First-principles data

Within r²SCAN+U, NiAs2O4 (space group P42/mbc, tetragonal) is found to have a CBM effective mass of 1.10 m₀. TlZnCrF6 (space group P312, trigonal) was studied in r²SCAN+U, where its mean atoms-in-molecules (AIM) basin volume for Tl equals 31.9 Å³, its mean atoms-in-molecules (AIM) basin volume for Zn equals 8.8 Å³, its mean atoms-in-molecules (AIM) basin volume for Cr equals 7.5 Å³ and its mean atoms-in-molecules (AIM) basin volume for F equals 15.2 Å³. CuMg14CoO16 (space group Pmmm, orthorhombic) was studied in r²SCAN+U, where its 3d-projected electron count per Cu site in the occupied bands equals 9.3, its occupied Cu 3d band centre relative to the VBM equals -2.59 eV, its 3d-projected electron count per Co site in the occupied bands equals 7.2, its occupied Co 3d band centre relative to the VBM equals -3.65 eV, its 2p-projected electron count per O site in the occupied bands equals 5.5 and its occupied O 2p band centre relative to the VBM equals -3.76 eV. Within r2SCAN, Sc3ZrNi2 (space group Pmc21, orthorhombic) is found to have a color coordinate L* of 76, a CIE 1976 a* coordinate of 0.00, a b* of 4 and a chroma (C*ab) of 4. Within r²SCAN+rVV10, Pm2TeS2 (space group P-3m1, trigonal) is found to have an occupied S 3p band centre relative to the VBM of -2.47 eV. Within r2SCAN, CaVB4 (space group P6/mmm, hexagonal) is found to have a magnetic moment per atom of 0.00 μB/atom. Zr9W4B (space group P63/mmc, hexagonal) was studied in r2SCAN, where its color coordinate L* equals 80, its CIE 1976 a* coordinate equals 1, its b* equals 1 and its chroma (C*ab) equals 1. FeB-type ZrSi was studied in r2SCAN, where its zirconium 4d density of states at the Fermi energy per eV per zirconium atom equals 0.35 and its silicon 3p density of states at the Fermi energy per eV per silicon atom equals 0.063.